compound	space group	system	method	average volume per atom [Å3/atom]
trigonal HfTa2CN2	P3m1, #156	-	DFT (r2SCAN)	11.2
cubic Sr6N2BiP	Fm-3m, #225	-	DFT (PBE)	27.7
MgMnSe2	P-4m2	at 1 GPa	DFT (r2SCAN)	25.2
orthorhombic Zn3SO2	Cmc2_1, #36	-	MACE-MPA-0+D3(BJ) (machine-learned potential)	14.0